According to r2SCAN+rVV10 shifted to the HSE06 gap, Cs2ZnGeS4 [Fddd] has a static index of refraction (electronic only) of 1.99, an ε_inf of 3.95, a n at 589 nm of 2.04, a birefringence in the long-wavelength limit of 0.109, a birefringence at 589 nm of 0.119 and an Abbe number (νd) of 24.